## Si→Al substitution at the Ti5Si3(0001)/Si(111) junction interface, 1.95 x 10^14 cm^-2
r²SCAN results
remark: another sort of site lies lower; an idealized interface; this method failed its lab check
dopant-induced shift of the electron Schottky barrier: 0.09 eV

## Te substituting for Ge at the NiGe(001)/Ge(001) interface, 1.03 x 10^14 cm^-2
r²SCAN results
remark: the Fermi level reaches a band edge; an idealized interface; this method failed its lab check
dopant-induced shift of the electron Schottky barrier: 0.00 eV

## substitutional Te on the N site at the Pt(311)/GaN(10-10) interface, 2.02 x 10^14 cm^-2
r²SCAN results
remark: a lone dopant may differ; an idealized interface; this method failed its lab check on Si and Ge
dopant-induced shift of the electron Schottky barrier: -0.28 eV

## CoSi2/Si(001) contact with the sevenfold interface structure and B dopant atoms on interfacial Si sites, 1.69 x 10^14 cm^-2
r²SCAN results
remark: another sort of site lies lower; an idealized interface; this method failed its lab check
dopant-induced shift of the electron Schottky barrier: 0.21 eV

## Si→C substitution at the Ti5Si3(0001)/Si(111) junction interface, 1.95 x 10^14 cm^-2
r²SCAN results
remark: another sort of site lies lower; a lone dopant may differ; an idealized interface; this method failed its lab check
dopant-induced shift of the electron Schottky barrier: -0.07 eV

## substitutional Zr on the Ti site at the C54-TiSi2(311)/Si(111) interface, 1.3 x 10^14 cm^-2
HSE06 results
remark: an idealized interface; the same calculation in r2SCAN failed its lab check
dopant-induced shift of the electron Schottky barrier: 0.00 eV

## hydrogen at an interfacial interstitial position in the PtSi(110)/Si0.5Ge0.5(111) contact, 0.63 x 10^14 cm^-2
r²SCAN results
remark: another sort of site lies lower; the Fermi level reaches a band edge; an idealized interface; this method failed its lab check
dopant-induced shift of the electron Schottky barrier: 0.00 eV

## tellurium impurity on the Si site at the C49 TiSi2(131)/Si(111) interface, 0.65 x 10^14 cm^-2
r²SCAN results
remark: an idealized interface; this method failed its lab check
dopant-induced shift of the electron Schottky barrier: -0.17 eV

## Pt in place of Ti at the interface of TiN(001) on InP(001), 1.43×10¹⁴ per cm²
HSE06 results
remark: the Fermi level reaches a band edge; a coarse k-mesh; an idealized interface; the same calculation in r2SCAN failed its lab check on Si and Ge
dopant-induced shift of the electron Schottky barrier: -0.24 eV

## interstitial F at the TiN(111)/4H-SiC(0001) interface, 3.05 x 10^14 cm^-2
r²SCAN results
remark: an idealized interface; this method failed its lab check on Si and Ge
dopant-induced shift of the electron Schottky barrier: 0.47 eV

## Al in place of Ge or Si at the interface of CoSi2(001) on Si0.5Ge0.5(001), 0.81×10¹⁴ per cm²
r²SCAN results
remark: an idealized interface; this method failed its lab check
dopant-induced shift of the electron Schottky barrier: 0.08 eV

## Zn in place of Ga at the interface of Pt(311) on GaN(10-10), 2.02×10¹⁴ per cm²
r²SCAN results
remark: an idealized interface; this method failed its lab check on Si and Ge
dopant-induced shift of the electron Schottky barrier: 0.22 eV

## GaN(10-10) contacted by Pt(311), with hydrogen in an interstitial site at the interface, 0.67 x 10^14 cm^-2
r²SCAN results
remark: an idealized interface; this method failed its lab check on Si and Ge
dopant-induced shift of the electron Schottky barrier: -0.05 eV

## Sb in place of Si at the interface of Er3Si5(0001) on Si(111), 1.3×10¹⁴ per cm²
r²SCAN results
remark: the Fermi level reaches a band edge; a lone dopant may differ; an idealized interface; this method failed its lab check
dopant-induced shift of the electron Schottky barrier: -0.06 eV

## La in place of Ti at the interface of C54-TiSi2(010) on Si(001), 0.67×10¹⁴ per cm²
r²SCAN results
remark: an idealized interface; this method failed its lab check
dopant-induced shift of the electron Schottky barrier: -0.04 eV

## Si→Ga substitution at the ZrSi2(010)/Si(001) junction interface, 1.69 x 10^14 cm^-2
r²SCAN results
remark: a lone dopant may differ; an idealized interface; this method failed its lab check
dopant-induced shift of the electron Schottky barrier: 0.04 eV